DFT (PBEsol) predicts that W substituting for Ta in Li2TaNbO6 (space group R3) (1 in 4) (remark: doubtful) has a net μ_spin per cell of 0.333 μB and a largest atomic spin magnetic moment of 0.142 μB.